HSE06 ΔSCF on r2SCAN+rVV10 geometries gives a surface Si atom (bonded to 3 Si, and to Si of the adsorbate; 1.1 Å below the adsorbate-free surface's top heavy atom) beside reacted SiH2Cl2 (split into ClH2Si (on Si) and Cl (on Si)) on bare 2×2 adatom–rest-atom reconstructed (111) face of Si (coverage = 0.65/nm2) (remark: its lab check passed, but had no case like this; the real surface's full reconstruction is left out; other products may be lower) a Si 2p3/2 BE (vs. E_vac of the adsorbate-free surface, one-point calibration to experiment) of 104.19 eV and a Si 2p3/2 BE shift from the substrate signal of 0.08 eV.
RPBE//rev-vdW-DF2 predicts that the decomposition of surface-bound CH₃C(O)O to surface-bound CH₃CO and oxygen adatom on Pt(111) (remark: not checked against measurements) has a reaction energy relative to isolated adsorbed species, without coadsorbate interactions of 0.93 eV.
r2SCAN ΔSCF on r2SCAN+rVV10 geometries gives a C atom (in CH3; bonded to 3 H, and to 3 Ru of the surface) of reacted SiMe3(NHSiMe3) (split into C5H16NSi2 (on Ru) and CH3 (on Ru)) on bare Ru(0001) slab (coverage = 0.99/nm2) (remark: not checked against measurements; other products may be lower) a core-level C 1s binding-energy shift (relative to C bonded to 3 H and Si in gaseous SiMe3(NHSiMe3), after adding the adsorbate-free surface's work function) of 0.00 eV.
HSE06 ΔSCF gives an O atom (bonded to 1 Ga at 1.93 Å, 1 Zn at 2.07 Å and 2 In at 2.14 to 2.31 Å; 3.2 Å from the defect's centre; 3.2 Å into the amorphous InGaZnO4 from the interface) at an O vacancy with added Cl (charge +1; 6.4 Å into the amorphous InGaZnO4 from the interface) in a stack of amorphous SiO2 on amorphous InGaZnO4 (model 2) (remark: atoms' shifts narrowly missed their lab check; one small model of the interface; includes a wider rearrangement of the stack) a ΔBE (O 1s, same atom, with defect minus without) of 1.19 eV.
HSE06 predicts that a Si atom occupying an Al lattice site next to a Mg atom occupying an Al lattice site in w-AlN (charge +1, spin 1/2, about C1 symmetry, nucleus: Mg with 4 N at 1.98 to 2.24 Å, part of the defect, 2.24 Å from the atom with the most spin) has a ²⁵Mg quadrupolar coupling constant CQ of 21.7 MHz, a quadrupole asymmetry parameter of 0.26, a Voronoi atomic spin population ρ of 0.024 electrons, a PAW-sphere s spin population of the atom of -0.004 electrons, a p-orbital spin population in the atom's PAW sphere of 0.006 electrons and a Nd↑ − Nd↓ in the atom's PAW sphere of 0.005 electrons.
rev-vdW-DF2 predicts that an ordered monolayer of the thiol C8H18S (R-SH → RS* + H*, R = octyl, H* on a surface anion) on pristine (110) surface of rutile GeO₂ (remark: not checked against measurements; sensitive to the slab's thickness; a small difference, which magnifies errors; at one density or more, not every molecule is bonded to the surface; at one density or more, protons moved, so the layer isn't quite the equation's product) has a reaction energy per additional molecule as coverage goes from 3.74 to 4.20 nm⁻² (negative if favourable) of -0.9 eV.
r²SCAN predicts that a Zn atom (bonded to 4 O; to 5 O without the defect; 2.98 Å from the defect) at interstitial H (charge +1; as a hydroxyl; nearest metals Zn at 2.3 Å, In at 2.7 Å, Zn at 2.8 Å, In at 2.9 Å and Zn at 3.0 Å) in amorphous In-Zn-O with In:Zn = 1:2 (remark: such values missed their lab check; a learned potential made the glass; includes a lasting rearrangement of the glass) has a nuclear quadrupole coupling constant C_Q of ⁶⁷Zn of 12.9 MHz and a η (EFG) of 0.42.
CCSD(T)//ωB97X-D3(BJ) gives the protonolysis reaction Hf(CH₃O)₃F(g) + HF(g) → Hf(CH₃O)₂F₂(g) + CH₃OH(g) (remark: the same calculation in ωB97M-V missed its lab check on transition metals' reaction enthalpies) a ΔH_rxn at 298 K of -37.5 kJ/mol.
r2SCAN ΔSCF predicts that an In atom (with a share of the trapped electrons; neighbours O at 2.28, 2.30, 2.31 and 2.40 Å; nearest metal Ga at 2.81 Å; 3.18 Å from the defect) at interstitial H (charge -1; as a hydroxyl; nearest metals Zn at 2.7 Å, Ga at 2.7 Å, Ga at 2.9 Å, In at 2.9 Å and Ga at 3.2 Å) in In-Ga-Zn oxide (amorphous, 1:3:2 metal atomic ratio) (remark: not checked against measurements; a learned potential made the glass; metals trap two of the electrons, and in HSE06 such forms are almost never as stable as charge +1; without the cell's charged background, about 0.2 eV higher per unit of positive charge) has an In 3d chemical shift in binding energy, referenced to the average of all In sites in the defect-free film of -0.34 eV.
rev-vdW-DF2 predicts that AlH(Me-amd) adsorbed on Al/Cu-terminated θ-CuAl2(101) (Me-amd: N,N'-dimethylacetamidinate) has a net charge of the adsorbed species by Bader analysis of 0.38 e, an adsorption-induced work function change at a coverage of one adsorbate per 1.41 nm² of -0.95 eV and a highest adsorbate normal-mode frequency (harmonic approximation) of 3049 1/cm.
r2SCAN ΔSCF on HSE06 geometries predicts that a Ge atom (bonded to 2 Si at 2.41 to 2.57 Å and 2 Ge at 2.44 Å; 4.2 Å from the defect's centre; 0.6 Å into the Ge from the interface) at interstitial H (charge -1; 1.9 Å into the Si from the interface) in a stack of pseudomorphic Ge on Si(001) (remark: atoms' shifts narrowly missed their lab check; one small model of the interface) has a ΔBE (Ge 2p, same atom, with defect minus without) of -0.64 eV.
ωB97M-V//ωB97X-D3(BJ) gives the reactant complex of the gas-phase abstraction MoH2(EtCp)2 + CH3 → MoH2(cyclo[C(CH2CH2)CHCHCHCH])(EtCp) + CH4 (doublet spin state) (remark: not checked against measurements) a relative enthalpy at 298 K (vs. separated reactants) of -1.5 kJ/mol.
r²SCAN predicts that a K atom occupying a Ga lattice site in β-Ga₂O₃ (Ga site type: 6 × O at mean 2.00 Å, spin polarization 1 μB at q = +1 and 0 μB at q = 0) (remark: the same atoms are lower as another defect; such energies were too low in their lab check) has a vertical emission energy for radiative capture of an electron by the defect in charge state +1 of 1.55 eV.
DD-PBE0 on HSE06 geometries gives a Ca atom occupying a Si lattice site in 4H-CSi (4H polytype, charge -1, spin 1/2, on the quasi-cubic site of Si, about Cs symmetry, nucleus: Ca with 5 C at 2.23 to 2.95 Å, part of the defect, 2.23 Å from the atom with the most spin) a calcium-43 NQCC of -2.93 MHz and a Voronoi atomic spin population ρ of 0.067 electrons.
HSE06 ΔSCF on r2SCAN geometries predicts that a Pt atom occupying a Ga lattice site in zinc-blende GaP (F4̄3m) (charge -3, atom: P with 1 Pt at 2.30 Å and 3 Ga at 2.30 to 2.31 Å, 2.3 Å from the defect) (remark: such values missed their lab check, which had only other elements; one k-point can split like atoms by about 0.3 eV) has a ΔEB(P 2p) relative to the perfect crystal of -1.22 eV.
r²SCAN gives a Zn interstitial in tantalum nitride (TaN) (P6̄2m) (remark: not checked against measurements; may not be converged with the cell's size; it pushes an atom of N off its site) an E_sol(Zn) vs. bulk Zn of 7.89 eV.
RPBE//r2SCAN+rVV10 predicts that the reaction O-SnCl3* + H2O → O-SnCl2(OH)* + HCl (co-reactant's ligand exchange; following O-H* + SnCl4 → O-SnCl3* + HCl; the grafted Sn is bonded to one O and one OH of the surface) on amorphous InGaZnO₄ with a surface OH density of 6.9 nm⁻² (1.16 nm² supercell) (remark: not checked against measurements; includes a rearrangement of the surface; one patch of a glass that a learned potential made; other bonds change too) has a reactant adsorption energy (negative if bound) of -0.41 eV.
r²SCAN gives a Zr atom occupying an Al lattice site next to a C atom occupying an Al lattice site in alpha-Al₂O₃ (ground-state configuration in each charge state) (remark: not checked against measurements) a lowest principal value of the defect elastic dipole, q = +2, Fermi energy at the valence-band maximum (expansion positive) of 14.4 eV, an intermediate principal value of the elastic dipole tensor (positive = expansive) for charge state +2, Fermi level at the VBM of 14.4 eV and a highest elastic dipole principal value for the defect with charge +2, Fermi level at the top of the valence band (expansion positive) of 36.3 eV.
transition-state theory with Eckart tunneling on PW6B95-D3(BJ)//ωB97X-D3(BJ) predicts that the gas-phase ligand-exchange reaction GeH₃Cl + SiH₄ → GeH₄ + SiH₃Cl (remark: not checked against measurements) has a common logarithm of the high-pressure limiting rate coefficient in cm³ molecule⁻¹ s⁻¹ at 100 °C of -37.0, a common logarithm of the high-pressure limiting rate coefficient in cm³ molecule⁻¹ s⁻¹ at 200 °C of -31.7, a common logarithm of the high-pressure limiting rate coefficient in cm³ molecule⁻¹ s⁻¹ at 300 °C of -28.2 and a common logarithm of the high-pressure limiting rate coefficient in cm³ molecule⁻¹ s⁻¹ at 400 °C of -25.7.
r2SCAN on HSE06 geometries predicts that a Bi atom occupying an Y lattice site in cubic O₃Y₂ (Ia3̄) (charge -3, spin 1/2, on the Y site with 6 O at a mean 2.28 Å, about C1 symmetry, nucleus: O with 3 Y at 2.10 to 2.27 Å, 3.2 Å from the atom with the most spin) (remark: this charge is never the stable one) has a ¹⁷O CQ of -1.33 MHz and a Voronoi atomic spin population ρ of 0.040 electrons.
harmonic transition-state theory on RPBE//rev-vdW-DF2 predicts that SiH₃Cl(ads) → SiH₃(ads) + Cl(ads) on Si-terminated CoSi₂(111) at an EtCp precoverage of 3.4 nm⁻² (surface cell area 1.49 nm²) (remark: the layer has a lower arrangement that the search missed; no saddle, and the path may rise further) has a common logarithm of the reaction probability per surface collision from the gas phase at 300 °C, layer blocking not included of -28.5.
r2SCAN+rVV10 predicts that a polar Pca2_1 ZrO₂(001) slab between the (110) faces of two tungsten electrodes shorted together (8 cation planes thick, bcc W strained to fit the film, abrupt single-domain model, polarization counted from cubic fluorite, with 1/2 O removed for each outermost cation at its top interface, at the bottom electrode) (remark: this method missed its lab check; includes any change in the interface's bonding) has an n-type Schottky barrier for P away from the electrode relative to P toward it of -0.37 eV and an eff. screening length of -0.029 angstrom.
rev-vdW-DF2 gives solid La(C12H19N2)3 (C12H19N2 has SMILES CC(C)N=C(C#CC1CC1)[N-]C(C)C) (hypothetical P1̄ molecular crystal with the packing of its Ho counterpart, primitive cell with Z = 2, disorder represented by an ordered model) a calculated density of 1.245 g/cm^3.
rev-vdW-DF2 predicts that the band of the Hf-N stretch of N bonded to two C and Hf (mixed with the skeletal bend at N bonded to two C and Hf; one mode per cell) at the reacting site after the step N-Hf(NH2)(NMe2)2* + NH3 → N-Hf(NH2)2(NMe2)* + HNMe2 (earlier: Hf(NMe2)4 binds at N-H and loses NMe2 as HNMe2, then NH3 replaces the grafted group's NMe2 with NH2, releasing HNMe2) on β-Si3N4(0001) with 6.0 NH2 and 6.0 NH per nm² (1.5 nm² cell) (remark: such values missed their lab check in r2SCAN+rVV10; the product may have lower forms; less sure, as it couples to atoms that were held) has a harmonic frequency of 511 1/cm.
harmonic transition-state theory on rev-vdW-DF2 predicts that the reaction NbI5* → NbI4* + I* on Si-terminated NbSi2(10-12) precovered with 5.2 I per nm² (1.53 nm² cell) (remark: this method missed its lab check on clean surfaces' barriers; it may split as it lands; only an estimate, as no saddle converged; may be too fast, as any rise to the separated fragments isn't counted) has a log₁₀ of the forward rate constant kf (s⁻¹) at 200 °C of 11.6, a log₁₀ of the forward rate constant kf (s⁻¹) at 300 °C of 11.7 and a log₁₀ of the forward rate constant kf (s⁻¹) at 400 °C of 11.9.
PBE0-D3(BJ)//ωB97X-D3(BJ) gives the protonolysis reaction NiClI(g) + HI(g) → NiI₂(g) + HCl(g) (remark: the same calculation in ωB97M-V missed its lab check on transition metals' reaction enthalpies) a ΔH_rxn at 298 K of -23.0 kJ/mol.
r2SCAN+rVV10 on rescaled PBEsol geometries predicts that the Pd impurity on the (111) surface of Cu (Fm3̄m) ((332) vicinal, no reconstruction, step B (close-packed, triangular microfacet), 11.7 Å terraces, 1 Pd/7.6 Å of step, vs. first-layer Pd_Cu at mid-terrace) (remark: not checked against measurements) has a site energy of the solute embedded in the step edge in place of one copper atom of 0.06 eV, a site energy of the solute embedded in the lower terrace in place of a top-layer copper atom at the step foot of 0.05 eV, an E_site (solute adatom attached to the step, μ_Cu = E_bulk per atom) of 0.53 eV and a site energy as a terrace adatom (extra Cu atom referenced to the bulk) of 1.37 eV.
optB86b-vdW on r2SCAN geometries gives a Pt atom occupying a B lattice site in zirconium boride (ZrB₂) (P6/mmm) (chemical potentials bounded by the elemental phases or spontaneous vacancy formation, competing compounds not considered) (remark: not checked against measurements; may not be converged with the cell's size) a dissolution energy of Pt from bulk Pt (Zr-rich) of 2.13 eV and a dissolution energy of Pt from bulk Pt (B-rich) of 3.71 eV.
ωB97M-V//r2SCAN+rVV10 gives acetic acid adsorbed on bare diamond(100), with symmetric dimers (2×1) (coverage 0.99 per nm², reacted: split into C2H3O2 (on C) and H (on C), 1 O-H bond opened) (remark: the same calculation in r2SCAN+rVV10 missed its lab check; other products may be lower) a reactive adsorption energy E_ads vs. gas-phase adsorbate (more negative = stronger binding) of -4.70 eV.
PBEsol ΔSCF on HSE06 geometries gives a Hf atom (bonded to 7 O at 2.00 to 2.44 Å; 3.0 Å from the defect's centre; 3.1 Å into the amorphous HfO2 from the interface) at an O vacancy (charge +2; 1.1 Å into the amorphous HfO2 from the interface) in a stack of amorphous HfO₂/amorphous InGa₃Zn₂O₈ heterostructure (remark: atoms' shifts narrowly missed their lab check; one small model of the interface; includes a wider rearrangement of the stack; the frozen core made Hf's shifts 21% too large in test molecules) a hafnium 4f binding energy minus its average over the interior of the amorphous HfO₂ lacking the defect of 0.55 eV, an initial-state part of ΔEB(Hf 4f) w.r.t. the mean EB of interior sites in amorphous HfO₂ with the defect absent of 0.60 eV and a core-hole relaxation contribution to the Hf 4f chemical shift vs. the defect-free a-HfO₂ interior average of -0.05 eV.
DD-RSH-CAM gives Pd on Ga's site in GaAl7N8 (Cm) (an ordered alloy) (remark: less sure for a partly filled d or f shell) a (-1/-2) double acceptor level above the valence band of 4.12 eV, a (-1/-2) double acceptor level below the conduction band of 1.87 eV, a (-2/-3) triple acceptor level above the valence band of 5.15 eV and a (-2/-3) triple acceptor level below the conduction band of 0.84 eV.
rev-vdW-DF2 predicts that Me-amd adsorbed on Al-terminated Ni2Al3(10-11) (Me-amd: N,N'-dimethylacetamidinate) (remark: this method missed its lab check) has a formation energy relative to CH₄(g), NH₃(g) and H₂(g) of 1.85 eV.